Computed values

DD-PBE0 + transition-state theory with r2SCAN prefactors run on H interstitial in amorphous In-Si-Zn-O (In:Si:Zn = 3:1:2), realization no. 6 of the 145-atom cell (remark: a learned potential made the glass; the activation energy is too high, to judge by measurements on In-Ga-Zn oxides) finished: activation energy of the defect's diffusivity (charge +1, 100 to 400 °C) = 1.08 eV, log10 of the diffusivity's Arrhenius prefactor in cm²/s (charge +1, 100 to 400 °C) = -2.0
HSE06 (relaxed in HSE06) + transition-state theory with r2SCAN prefactors run on H interstitial in amorphous In-Ga-Zn-O (In:Ga:Zn = 1:3:2), realization no. 3 of the 168-atom cell (remark: a learned potential made the glass; the activation energy is too high, to judge by measurements) finished: activation energy of the defect's diffusivity (charge +1, 100 to 400 °C) = 1.55 eV, log10 of the diffusivity's Arrhenius prefactor in cm²/s (charge +1, 100 to 400 °C) = -2.3